DFT results

compound & symmetry & method & average volume per atom [Å3/atom] \\
\hline
cubic PdAl2 & No. 225 & optB88-vdW & 18.0 \\
Mg9InSn2 & P4/mmm & SG4 & 22.0 \\
cubic ordered NaBr0.75I0.25 & No. 221 & LDA & 26.1 \\
rhombohedral ordered ZnSe0.5Te0.5 & No. 160 & r2SCAN+rVV10 & 25.2 \\
trigonal BaLaCu2Zn2 & No. 164 & r2SCAN+SOC & 23.9 \\
Al2ScPd3 & P4/mmm & BEEF-vdW & 15.9 \\
orthorhombic MgHg3STe3 & No. 38 & PBEsol & 31.7 \\
rhombohedral Ba3Cd3SbAs2H3 & No. 146 & PBEsol & 23.0 \\